First-principles data

[r2SCAN ΔSCF] cuprite cuprous oxide, substitutional Zn on the Cu site (Zn(Cu)), charge -1, atom: Cu with 2 O at 1.89 Å and 1 Zn at 2.48 Å, 2.5 Å from the defect (remark: such values missed their lab check, which had only other elements; less sure, as charge may have moved towards the hole): core-level Cu 2p binding-energy shift (relative to the perfect crystal) = -0.99 eV, final-state (screening) part of the Cu 2p shift (relative to the perfect crystal) = -0.42 eV
[HSE06 ΔSCF on r2SCAN geometries] monoclinic hafnium oxide, substitutional Al on the Hf site next to Cu in an interstitial position (Al(Hf)–Cu(i)), charge 0, atom: Cu with 5 O at 1.99 to 2.21 Å, 1 Al at 2.42 Å and 2 Hf at 2.80 to 2.82 Å, part of the defect (remark: such values missed their lab check, which had only other elements): core-level Cu 2p binding-energy shift (relative to Cu on Hf's site at charge -3) = 2.19 eV
[PBEsol ΔSCF on r2SCAN geometries] zinc-blende GaAs in F-43m, Cu on Ga's site next to Se on As's site, charge -1, atom: Cu with 3 As at 2.35 Å and 1 Se at 2.46 Å, part of the defect (remark: such values missed their lab check, which had only other elements; one k-point can split like atoms by about 0.3 eV): core-level Cu 2p binding-energy shift (relative to Cu on Ga's site at charge -2) = 0.24 eV